First-principles data

Q: What does HSE06 on r2SCAN geometries give for an O atom (bonded to 2 In, 1 Ga and 1 Zn at 1.92 to 2.36 Å) in a-InGaZnO<sub>4</sub> (low density, 4.75 g/cc) (defect-free quenched configuration #3) (remark: such values missed their lab check; a learned potential made the glass)?
A: The ¹⁷O quadrupolar coupling constant C_Q is 3.64 MHz.